{"formula": "Al_Hf–V_O pair at the 180° domain wall lying in the (100) plane of the polar o-phase (Pca2₁) of HfO2", "case": "defect complex of charge +1 at (0, 0, 0) and (0.25, -0.25, 0.25) in the paraelectric parent cell, 3-coordinated O site, one per 51 Å² of wall, tetragonal pattern unreversed, polar layers unshifted, oxygen staying within its cation tetrahedron as the wall advances", "xc": "HSE06 on r²SCAN+rVV10 geometries", "remark": "not checked against measurements; the wall slides freely from some places; the fixed cell favours places midway through a step; depends on the cell's width; a well on the path isn't counted; uncorrected for its images' field, which can attract the wall", "highest overall climb for the wall to pass the defect (easier direction) [eV]": 0.555, "highest overall climb for the wall to pass the defect (harder direction) [eV]": 1.223}
{"formula": "Sc in place of Al paired with a vacancy of N at the 180° domain wall on (10-10) in wurtzite AlN", "case": "the zigzag inversion boundary IDB*, charge +1, defect at (0.333, 0.667, 0) and (-0.333, 0.333, 0) of the non-polar parent's cell, one defect per 185 Å² of wall, wall moving held flat", "xc": "r²SCAN on r²SCAN+rVV10 geometries", "remark": "not checked against measurements; the path didn't fully converge; uncorrected for its images' field, which can attract the wall", "highest overall climb for the wall to pass the defect (easier direction) [eV]": 6.350, "highest overall climb for the wall to pass the defect (harder direction) [eV]": 6.354}
{"formula": "La in place of Hf paired with a vacancy of O at the head-to-tail 90° domain wall on (011) in polar orthorhombic (Pca21) HfO2", "case": "a twin that exchanges b and c, by the operation (a,c,b), charge +1, defect at (0.5, 0, 0.5) and (0.25, -0.25, 0.75) of the non-polar parent's cell, 3-fold O site, one defect per 74 Å² of wall, wall moving with oxygen staying in its cation tetrahedron", "xc": "r²SCAN on r²SCAN+rVV10 geometries", "remark": "not checked against measurements; the periodic cell distorts the wall's potential step; the wall slides freely from some places; only estimated from the clean wall's barrier; uncorrected for its images' field, which can attract the wall", "highest overall climb for the wall to pass the defect (easier direction) [eV]": 0.919, "highest overall climb for the wall to pass the defect (harder direction) [eV]": 1.197}
{"formula": "Sc substituting for Al paired with O substituting for N at the 180° domain wall on (11-20) in wurtzite AlN", "case": "armchair wall between inversion domains, defect charge +1, coordinates (0.333, 0.667, 0) and (-0.333, 0.333, 0) referred to the nonpolar parent cell, one complex in 107 Å² of wall, propagation under a planar-wall constraint", "xc": "HSE06 on r²SCAN+rVV10 geometries", "remark": "not checked against measurements; uncorrected for its images' field, which can attract the wall", "highest overall climb for the wall to pass the defect (easier direction) [eV]": 2.174, "highest overall climb for the wall to pass the defect (harder direction) [eV]": 2.210}
{"formula": "a vacancy of O at the 180° domain wall on (100) in polar orthorhombic (Pca21) Hf0.5Zr0.5O2", "case": "with the tetragonal pattern reversed and the polar layers in register, cations ordered in planes that alternate along c, charge +2, defect at (0.25, 0.25, 0.25) of the non-polar parent's cell, 4-fold O site, one defect per 51 Å² of wall, wall moving with oxygen crossing the cation plane", "xc": "r²SCAN+rVV10", "remark": "not checked against measurements; the wall slides freely from some places; a well on the path isn't counted; uncorrected for its images' field, which can attract the wall", "highest overall climb for the wall to pass the defect (easier direction) [eV]": 0.426, "highest overall climb for the wall to pass the defect (harder direction) [eV]": 0.483}
{"formula": "N substituting for O at the 180° domain wall on (010) in ferroelectric orthorhombic (Pca2_1) HfO2", "case": "tetragonal motif maintained across the boundary, polar layers not offset, defect with charge -1 at (0.25, 0.75, 0.25) in the paraelectric parent cell, O site in 3-fold coordination, 53 Å² of boundary per defect, boundary motion via O ions shifting inside their own cation tetrahedra", "xc": "PBEsol on r²SCAN+rVV10 geometries", "remark": "not checked against measurements; uncorrected for its images' field, which can attract the wall", "highest overall climb for the wall to pass the defect (easier direction) [eV]": 0.415, "highest overall climb for the wall to pass the defect (harder direction) [eV]": 0.416}
{"formula": "Y substituting for Hf at the 180° domain wall on (010) in ferroelectric orthorhombic (Pca2_1) Hf0.5Zr0.5O2", "case": "same tetragonal pattern in both domains, no polar-layer offset, cation species alternating by plane along [001], defect charge -1, site (0, 0, 0) of the nonpolar parent cell, wall area per defect 53 Å², wall moving by the shift-inside path (O stays within its cation tetrahedron)", "xc": "LDA on r²SCAN+rVV10 geometries", "remark": "not checked against measurements; uncorrected for its images' field, which can attract the wall", "highest overall climb for the wall to pass the defect (easier direction) [eV]": 0.410, "highest overall climb for the wall to pass the defect (harder direction) [eV]": 0.541}
{"formula": "tetragonal PbTiO3 with Sr replacing Pb at a head-to-tail 90° (101) domain wall", "case": "defect charge 0, position (0, 0, 0) in the cell of the nonpolar reference structure, wall area per defect 89 Å²", "xc": "PBEsol on r²SCAN+rVV10 geometries", "remark": "not checked against measurements; a lower bound", "highest overall climb for the wall to pass the defect (easier direction) [eV]": 0.071, "highest overall climb for the wall to pass the defect (harder direction) [eV]": 0.072, "barrier for the same area of wall without the defect [eV]": 0.047}
{"formula": "a vacancy of O at the 180° domain wall on (100) in polar orthorhombic (Pca21) ZrO2", "case": "with the tetragonal pattern kept and the polar layers in register, charge 0, defect at (0.25, 0.75, 0.25) of the non-polar parent's cell, 3-fold O site, one defect per 51 Å² of wall, wall moving with oxygen staying in its cation tetrahedron", "xc": "LDA on r²SCAN+rVV10 geometries", "remark": "not checked against measurements; the wall slides freely from some places; the fixed cell favours places midway through a step; depends on the cell's width", "highest overall climb for the wall to pass the defect (easier direction) [eV]": 0.326, "highest overall climb for the wall to pass the defect (harder direction) [eV]": 0.354}
{"formula": "wurtzite GaN with a pair of Sc atoms on Ga sites at the 180° domain wall on (10-10)", "case": "zigzag inversion domain boundary (IDB*), charge state q = 0, defect at fractional coordinates (0.333, 0.667, 0) and (-0.667, -0.333, 0) of the non-polar parent cell, one defect per 99 Å² of wall, planar wall motion", "xc": "PBEsol on r²SCAN+rVV10 geometries", "remark": "not checked against measurements", "highest overall climb for the wall to pass the defect (easier direction) [eV]": 3.420, "highest overall climb for the wall to pass the defect (harder direction) [eV]": 3.421, "barrier for the same area of wall without the defect [eV]": 3.305}
{"formula": "co-substituted Mg/Hf pair on two Al sites at the 180° ferroelectric domain wall parallel to (11-20) in wurtzite AlN", "case": "armchair wall between inversion domains, defect charge 0, coordinates (0.333, 0.667, 0) and (-0.333, 0.333, -0.5) referred to the nonpolar parent cell, one complex in 107 Å² of wall, propagation under a planar-wall constraint", "xc": "r²SCAN on r²SCAN+rVV10 geometries", "remark": "not checked against measurements", "highest overall climb for the wall to pass the defect (easier direction) [eV]": 2.083, "highest overall climb for the wall to pass the defect (harder direction) [eV]": 2.125, "barrier for the same area of wall without the defect [eV]": 2.048}
{"formula": "Al in place of Hf paired with a vacancy of O at the 180° domain wall on (100) in polar orthorhombic (Pca21) Hf0.5Zr0.5O2", "case": "with the tetragonal pattern kept and the polar layers in register, cations ordered in planes that alternate along c, charge +1, defect at (0, 0, 0) and (0.25, -0.25, -0.25) of the non-polar parent's cell, 3-fold O site, one defect per 51 Å² of wall, wall moving with oxygen staying in its cation tetrahedron", "xc": "r²SCAN on r²SCAN+rVV10 geometries", "remark": "not checked against measurements; the wall slides freely from some places; the fixed cell favours places midway through a step; depends on the cell's width; uncorrected for its images' field, which can attract the wall", "highest overall climb for the wall to pass the defect (easier direction) [eV]": 0.685, "highest overall climb for the wall to pass the defect (harder direction) [eV]": 1.192}
{"formula": "a proton bound to O at the head-to-tail 90° domain wall on (101) in tetragonal PbTiO3", "case": "charge +1, defect at (0.5, 0.5, 0) of the non-polar parent's cell, one defect per 89 Å² of wall", "xc": "PBEsol on r²SCAN+rVV10 geometries", "remark": "not checked against measurements; the periodic cell distorts the wall's potential step; uncorrected for its images' field, which can attract the wall; a lower bound", "highest overall climb for the wall to pass the defect (easier direction) [eV]": 0.177, "highest overall climb for the wall to pass the defect (harder direction) [eV]": 0.191}
{"formula": "Y_Zr–V_O pair at the 180° domain wall lying in the (010) plane of the polar o-phase (Pca2₁) of ZrO2", "case": "defect complex of charge +1 at (0, 0, 0) and (-0.25, -0.25, -0.25) in the paraelectric parent cell, 3-coordinated O site, one per 54 Å² of wall, tetragonal pattern unreversed, polar layers unshifted, oxygen staying within its cation tetrahedron as the wall advances", "xc": "HSE06 on r²SCAN+rVV10 geometries", "remark": "not checked against measurements; the defect's form is only metastable; the wall slides freely from some places; only estimated from the clean wall's barrier; uncorrected for its images' field, which can attract the wall", "highest overall climb for the wall to pass the defect (easier direction) [eV]": 1.128, "highest overall climb for the wall to pass the defect (harder direction) [eV]": 1.166}
{"formula": "vacancy of O at the head-to-tail 90° domain wall on (101) in tetragonal PbTiO3", "case": "defect charge +2, position (0.5, 0.5, 0) in the cell of the nonpolar reference structure, wall area per defect 89 Å²", "xc": "PBEsol on r²SCAN+rVV10 geometries", "remark": "not checked against measurements; the periodic cell distorts the wall's potential step; uncorrected for its images' field, which can attract the wall; a lower bound", "highest overall climb for the wall to pass the defect (easier direction) [eV]": 0.194, "highest overall climb for the wall to pass the defect (harder direction) [eV]": 0.459}
{"formula": "a vacancy of O at the 180° domain wall on (010) in polar orthorhombic (Pca21) HfO2", "case": "with the tetragonal pattern kept and the polar layers in register, charge +2, defect at (0.25, 0.75, 0.25) of the non-polar parent's cell, 3-fold O site, one defect per 53 Å² of wall, wall moving with oxygen staying in its cation tetrahedron", "xc": "r²SCAN on r²SCAN+rVV10 geometries", "remark": "not checked against measurements; the wall slides freely from some places; uncorrected for its images' field, which can attract the wall", "highest overall climb for the wall to pass the defect (easier direction) [eV]": 0.805, "highest overall climb for the wall to pass the defect (harder direction) [eV]": 0.825}